Simulation summary

At the PBEsol level, Ag₂GeSTe₂ (Cmc2₁) (uniaxial strain ∥ [100]: +0.8%) shows a strain energy per atom of 0.184 meV atom⁻¹ and a tension-positive uniaxial stress of 0.292 GPa.
According to MACE-MPA-0 (machine-learned potential), Bi₈Te₃ (R3̄m) ((0001) biaxial strain, ε = -0.5%) has a strain energy per atom of 0.229 meV atom⁻¹ and a mean in-plane normal stress in the tension-positive convention of -0.204 GPa.
At the PET-OMat-S (machine-learned potential) level, Mo₂Ir₃Co₃ (Pm) (uniaxial strain ∥ [100]: +0.5%) shows a strain energy per atom of 0.393 meV atom⁻¹ and a tension-positive uniaxial stress of 1.877 GPa.
According to SevenNet-0 (machine-learned potential), Co₃Al₂ (P4/mmm) ((001) biaxial strain, ε = +1%) has a strain energy per atom of 1.328 meV atom⁻¹ and a mean in-plane normal stress in the tension-positive convention of 1.874 GPa.
At the PBEsol level, Ca₈Co (Fm3̄m) (uniaxial strain ∥ [110]: -0.75%) shows a strain energy per atom of 0.198 meV atom⁻¹ and a tension-positive uniaxial stress of -0.243 GPa.
At the PBEsol level, Ba₃SrNb₂O₉ (P3̄m1) (uniaxial strain ∥ [112̄0]: -1.2%) shows a strain energy per atom of 1.143 meV atom⁻¹ and a tension-positive uniaxial stress of -1.875 GPa.
According to MACE-MPA-0 (machine-learned potential), La2Ni3 (Cmce) (+1% uniaxial strain along [001]) has a strain energy per atom of 0.217 meV atom⁻¹ and a tension-positive uniaxial stress of 0.369 GPa.
According to MACE-MPA-0 (machine-learned potential), CrSi (P21/c) (-1% uniaxial strain along [100]) has a strain energy per atom of 0.806 meV atom⁻¹ and a tension-positive uniaxial stress of -2.056 GPa.
At the PET-OMAD-S+D3(BJ) (machine-learned potential) level, BN (F-43m) (+1.2% shear strain between [110] and [001]) shows a strain energy per atom of 1.019 meV atom⁻¹ and a shear stress of 4.841 GPa.
At the MACE-MPA-0 (machine-learned potential) level, BaAgBi (P63/mmc) (-1.5% biaxial strain in the (11-20) plane) shows a strain energy per atom of 2.765 meV atom⁻¹ and a mean in-plane normal stress in the tension-positive convention of -0.904 GPa.
According to TM, pyrite-type plumbic oxide (uniaxially strained by +4.5% along [001], zero transverse strain) has a strain energy per atom of 15.39 meV atom⁻¹ and a tension-positive uniaxial stress of 8.491 GPa.
According to TPSS, cubic caesium silver bismuth bromide ((111) biaxial strain, ε = +2%) has a strain energy per atom of 2.327 meV atom⁻¹ and a mean in-plane normal stress in the tension-positive convention of 0.509 GPa.
According to MACE-MPA-0 (machine-learned potential), Au4InSb3 (Cmmm) (+1.5% biaxial strain in the (010) plane) has a strain energy per atom of 4.222 meV atom⁻¹ and a mean in-plane normal stress in the tension-positive convention of 1.801 GPa.
At the PET-MAD-S 1.6 (machine-learned potential) level, Ge2SnTe4 (C2/m) (-1.6% biaxial strain in the (001) plane) shows a strain energy per atom of 2.648 meV atom⁻¹ and a mean in-plane normal stress in the tension-positive convention of -0.869 GPa.
According to PET-OMat-S (machine-learned potential), CaTiIrAl (P4/nmm) (-1.5% (110) biaxial strain, out-of-plane dimension fixed) has a strain energy per atom of 5.843 meV atom⁻¹ and a mean in-plane normal stress in the tension-positive convention of -3.701 GPa.
At the PET-OMAD-S (machine-learned potential) level, Cs₂InBiI₆ (Fm3̄m) ((111) biaxial strain, ε = +3%) shows a strain energy per atom of 3.167 meV atom⁻¹ and a mean in-plane normal stress in the tension-positive convention of 0.367 GPa.